Formula; Method; Frequency of the highest optical mode at the Γ point (LO–TO splitting included) [1/cm]; Maximum principal refractive index n_max
perovskite CdO₃V; r2SCAN+U, with HSE06's ε∞; 800; 2.61